First-principles data

## Fe12Mn3Ni (Pm-3m)
DFT-PBEsol results
compression modulus: 222 GPa

## La2PbHfO6 (R3)
SevenNet-0 (machine-learned potential) results
compression modulus: 90 GPa

## HfTi2Zn3 (P4/mmm)
PET-OMat-S (machine-learned potential) results
compression modulus: 112 GPa

## Ni2Co5Cu (Cmmm)
EAM (force field) results
compression modulus: 173 GPa

## ordered Hg0.75Zn0.25Se0.5Te0.5 (R3m), on the lattice of Cd3ZnSe2Te2
PET-OMat-S (machine-learned potential) results
compression modulus: 42 GPa

## Ru2NiSnSi2 (P4/mmm)
DFT-HSE06 results
compression modulus: 206 GPa

## Sc2MnAg (P4/mmm)
SevenNet-0 (machine-learned potential) results
compression modulus: 54 GPa

## omega-Ti
EAM (force field) results
compression modulus: 107 GPa
measured: bulk modulus 138 GPa (ω)

## CrFePt2 (C2/m)
PET-OMat-S (machine-learned potential) results
compression modulus: 238 GPa

## NbTaInC (P-3m1), on the lattice of NbVInC
DFT-PBEsol results
compression modulus: 255 GPa

## RuW3Ni2Ag2Al8 (Fmmm)
DFT-r2SCAN results
compression modulus: 166 GPa

## MnFePdNi (P2/m)
SevenNet-0 (machine-learned potential) results
remark: not the ground state
compression modulus: 158 GPa